Crystal, Space group, System, Functional, Remark, Substitution energy [eV]
Zn2SnSiAs4, I-4, "In substituting for Zn (site 1 of 2), 1 in 8", HSE06, doubtful: it includes the strain energy of another functional's geometry, 1.27
La2AgCu3As4, C222, "Zn substituting for As (site 2 of 3), 1 in 12", PBEsol, -, 0.34
S6 Sn1 Zr2, "P-3m1, no. 164", "point defect Te_{S} (site 3 of 3), 1 in 24", r2SCAN+D3(BJ), -, 1.39
cadmium germanium phosphide chalcopyrite, -, "point defect Cu_{Ge}, 1 in 10", PBEsol, -, 1.79
Co2HfSi2, I4/mmm, "Bi substituting for Si, 1 in 10", r2SCAN+SOC, doubtful: it includes the strain energy of another functional's geometry, 4.32
SnSi2Ge3, P-4m2, "Bi substituting for Ge (site 2 of 4), 1 in 12", r2SCAN+SOC, -, 1.60
Ba3 Nb2 O9 Sr1, "P-3m1, no. 164", "point defect Rb_{Ba} (12-fold site), 1 in 9", BEEF-vdW, doubtful: it includes the strain energy of another functional's geometry, 4.50
B8 aluminum arsenide, -, "point defect Nb_{Al}, 1 in 36", PBEsol, doubtful, 0.12
B2 MnPd, "Pm-3m, no. 221", "point defect Nb_{Pd}, 1 in 16", r2SCAN, -, 2.07
RhPtCu6, P4/mmm, "Ni substituting for Rh, 1 in 4", PBEsol, -, -0.08
Al1 Ba1 Ca1 Cu1, "R3m, no. 160", "point defect In_{Al}, 1 in 7", r2SCAN, -, -0.32
D024 TiPd3, "P63/mmc, no. 194", "point defect Mo_{Ti} (site 2 of 2), 1 in 12", SevenNet-0 (machine-learned potential), -, 2.00
Ca1 Pd2 Zn2, "P4/mbm, no. 127", "point defect Ag_{Pd}, 1 in 12", PET-OMat-S (machine-learned potential), -, 1.11
titanium disulfide, "I41/amd, no. 141", "point defect Mo_{Ti}, 1 in 8", AM05, doubtful: it includes the strain energy of another functional's geometry, 2.36
Sb2Se, P-3m1, "Ge substituting for Sb (site 3 of 3), 1 in 24", HSE06+D3(BJ), doubtful: it includes the strain energy of another functional's geometry, 0.36
Nb3S4, P63/m, "Cu substituting for Nb, 1 in 12", PET-OMat-S (machine-learned potential), -, 2.44
h-yttrium indium oxide, -, "point defect Te_{In}, 1 in 6", HSE06, doubtful: it includes the strain energy of another functional's geometry, 3.86
cubic scandium oxide, -, "point defect Ca_{Sc} (site 1 of 2), 1 in 16", LDA, doubtful: it includes the strain energy of another functional's geometry, 4.09
A15 niobium-tin, -, "point defect Mo_{Sn}, 1 in 8", PBEsol, -, 0.37
Bi1 O4 Te1, "P1, no. 1", "point defect Pb_{Bi} (site 3 of 3), 1 in 8", PBEsol, doubtful, 1.42
Heusler ScPd2Sn, "Fm-3m, no. 225", "point defect W_{Sc}, 1 in 8", AM05, doubtful: it includes the strain energy of another functional's geometry, 3.84
AgNO3, R-3c, "Hg substituting for Ag, 1 in 6", r2SCAN, -, 0.99
Hf2 O8 Ti1 Zr1, "P-42m, no. 111", "vanadium incorporated on the Ti sublattice, 1 in 4", HSE06, -, 2.00
Fe3 Mg2 P1, "R-3m, no. 166", "point defect Ru_{Fe}, 1 in 12", AM05, not the ground state; doubtful: it includes the strain energy of another functional's geometry, 0.02